{"compound": "monoclinic P1 S1 Se1 Zr2", "space_group": "No. 10", "method": "HSE03+SOC", "calculated energy band gap [eV]": 0.00}